DFT results

Formula  Symmetry  Case  Method  Mean electron effective mass [electron masses]
barium calcium hafnium oxide BaCaHf$_2$O$_6$  #225  in the unit cell of BaCaTi$_2$O$_6$  DFT-PBEsol  0.43
zinc tin oxide ZnSnO$_2$  #99  -  DFT (LDA)  0.47